First-principles data

CeCoC2 (space group Amm2) / DFT (r2SCAN) / total magnetic moment per atom: 0.00 Bohr magnetons per atom
KPtSb (space group P63/mmc) / DFT (PBE) / ΔHf: -0.39 eV per atom